Computed values

| Compound | Symmetry | Functional | Density [g/cc] | Mean nearest-neighbour distance [Å] | Cell parameter a [Å] | b [Å] | c lattice constant [Å] | β (conventional cell) [°] |
|---|---|---|---|---|---|---|---|---|
| Al1 Ga1 In2 O6 | Pm, monoclinic | DFT (PBEsol) | 6.125 | 1.960 | 5.826 | 3.227 | 6.382 | 107.4 |